Calculated properties

crystal	space group	functional	result
Li$_{2}$HgAl	F$\bar{4}$3m	PBEsol	phonon-limited resistivity at 300 K along the best direction 7.06 μΩ cm; ratio of the highest to the lowest resistivity by direction 1.00; phonon-limited resistivity at 77 K by Ziman's formula 0.97 μΩ cm; rise of the phonon-limited resistivity with temperature at 300 K 0.39 % per K; Drude lifetime of the electrons at 300 K 14.1 fs; plasma energy in PBEsol 7.00 eV
PbSnW2O8	C2	r2SCAN+rVV10	volume 14.7 Å³ per atom